Calculated properties

## monoclinic VP2O7 (space group P2_1)
PBE+U results
net moment: 0.10 μB/atom

## TaNb2Co3Ge2Si (space group Amm2)
PBEsol results
net moment: 0.14 μB/atom

## trigonal YTi2Si2 (space group P-3m1)
PBEsol results
net moment: 0.33 μB/atom

## tetragonal TiBrCl(100) surface (space group P4/nmm), film thickness 6.6 Å
LDA results
net moment: 0.67 μB/atom